HSE06+D3 gives Pt₂PdS₆ (P1̄) a mean atomic volume of 18.2 Å³/atom.
a test of r²SCAN+U's magnetic order (no splitting calculated) predicts that Ta₂FeBa₃O₉ (P3̄m1) has a HSE06 mean altermagnetic band splitting of 0.000 eV.
r²SCAN gives Zn2SiTe4 (I-4) a ΔHf of -0.35 eV atom⁻¹.
r²SCAN+rVV10 gives Cr2SiO4 (I41/amd) a net spin moment of 0.00 Bohr magnetons per atom.
HSE gives TcCoDy₂O₆ (P2₁/c) a mean atomic volume of 11.6 Å³/atom.
r²SCAN gives NpO3 (Pnma) a crystal density of 6.94 g/cc and a cohesive energy (E_coh) of 6.19 eV atom⁻¹.
HSE predicts that Cs2CO3 (P63/mmc) has a computed electronic band gap of 4.89 eV.
r²SCAN+U gives Rb2Co3F12 (P-1) a mean atomic volume of 15.5 Å³/atom.
GGA-PBE predicts that Rb3AgSn4 (Pmmn) has a ΔHf of -0.28 eV atom⁻¹.
r²SCAN+rVV10 predicts that alpha-lanthanum metaborate (non-spin-polarized) has a computed smallest valence-to-conduction band separation at the same k-point of 5.55 eV.
HSE predicts that HfGaS₃ (P3m1) has a computed smallest valence-to-conduction band separation at the same k-point of 2.35 eV.
GGA-PBE gives CuRhBa₂Ge₂ (P2₁) a crystal density of 6.29 g/cc, a cohesive energy (E_coh) of 3.96 eV atom⁻¹ and a density of states at the Fermi energy of 0.25 per eV per atom.
r²SCAN predicts that alpha2-trititanium aluminide has a crystal density of 4.28 g/cc, a cohesive energy (E_coh) of 4.71 eV atom⁻¹ and a density of states at the Fermi energy of 0.528 per eV per atom. Experiment gives Ti3Al (P63/mmc) a density of 4.3 g/cm³ (stoichiometric binary).
r²SCAN+U predicts that Fe₂Ca₇O₉ (P3̄m1) has a net spin moment of 0.00 Bohr magnetons per atom.
r²SCAN+rVV10 gives MgCuO₂ (P4/mmm) a ΔHf of -1.60 eV atom⁻¹.
r²SCANh predicts that V₃F₈ (C2/m) has a mean atomic volume of 12.7 Å³/atom.
r²SCAN+rVV10 predicts that AcCl2F (P63/mmc) (remark: without LO-TO splitting) has a highest-frequency Γ mode without LO–TO splitting of 315 cm-1.
GGA-PBE predicts that NiBa₂Cl₆ (Fm3̄m) has a crystal density of 4.00 g/cc, a formation energy ΔEcp relative to the most competing phases of 70 meV per atom and a cohesive energy (E_coh) of 3.81 eV atom⁻¹.
GGA-PBE predicts that strontium magnesium molybdate (C2/m) has a net spin moment of 0.00 Bohr magnetons per atom.
HSE06, on the structure from r²SCAN predicts that TcSc₂O₅ (C2/m) has a HSE06 electronic dielectric constant of 4.94.
r²SCAN+rVV10 predicts that Ti₇Pb₆CaO₂₁ (P4mm) has a crystal density of 7.45 g/cc, a formation energy ΔEcp relative to the most competing phases of 11 meV per atom and a cohesive energy (E_coh) of 6.01 eV atom⁻¹.
GGA-PBE predicts that calcium selenite (P2₁/c) has a computed smallest valence-to-conduction band separation at the same k-point of 4.00 eV.
r²SCAN gives Na6Fe4O9 (C2) a largest local moment of 3.57 μB, a magnetisation μ0M of 0.00 T and an energetic preference for ferromagnetism over the lowest-lying alternative ordering of -277 meV per magnetic atom.
r²SCAN+U gives LiMnO₆P (C2/m) a mean atomic volume of 10.6 Å³/atom.